DFT results

compound & symmetry & case & method & mean radial displacement of the defect's first coordination shell (positive outward) [Å] & maximum host-atom displacement Δr$_{max}$ [Å] \\
\hline
Al$_{6}$Cu$_{2}$CoRu & No. 156 & neutral antisite aluminum on the ruthenium sublattice, 40-atom cell & r2SCAN meta-GGA & 0.060 & 0.147 \\
Zn$_{4}$AgAu$_{3}$ & No. 166 & neutral vacancy on the zinc sublattice (14-fold site), 32-atom cell & r2SCAN meta-GGA & -0.036 & 0.095 \\
TlK$_{2}$SbCl$_{6}$ & No. 146 & neutral vacancy on the potassium sublattice (site 1 of 2), 30-atom cell & r2SCAN meta-GGA & 0.171 & 0.329 \\
Sr2CdO3 & Immm & neutral O vacancy (site 2 of 2), 30-atom cell & HSE06 hybrid DFT & 0.031 & 0.208 \\
MoNa$_{3}$O$_{3}$F$_{3}$ & No. 146 & neutral vacancy on the sodium sublattice (site 3 of 3), 30-atom cell & r2SCAN meta-GGA & 0.135 & 0.171 \\
Sn$_{3}$Ge$_{3}$STe$_{5}$ & No. 1 & neutral vacancy on the tin sublattice (next to 6 Te), 24-atom cell & DFT (PBEsol) & -0.088 & 0.405 \\
Rh$_{3}$Y$_{2}$Si & No. 166 & neutral antisite yttrium on the rhodium sublattice, 24-atom cell & r2SCAN meta-GGA & 0.105 & 0.218 \\
Sr2IrCu3Ga4 & P-4m2 & neutral Cu-on-Ga antisite (site 3 of 3), 30-atom cell & r2SCAN meta-GGA & -0.061 & 0.194 \\
Cr$_{4}$ZnCuS$_{8}$ & No. 119 & neutral antisite sulfur on the chromium sublattice, 28-atom cell & DFT (PBEsol) & 0.014 & 0.045 \\
Sn$_{2}$CdMg$_{3}$O$_{8}$ & No. 12 & neutral vacancy on the oxygen sublattice (next to 1 Cd, 1 Mg and 2 Sn), 28-atom cell & r2SCAN meta-GGA & -0.007 & 0.199 \\
K2AuAsS4 & P21/m & neutral K vacancy (6-fold site), 32-atom cell & r2SCAN meta-GGA & 0.081 & 0.187 \\
Ag$_{4}$YMg$_{6}$ & No. 187 & neutral vacancy on the magnesium sublattice (13-fold site), 33-atom cell & r2SCAN meta-GGA & -0.071 & 0.316 \\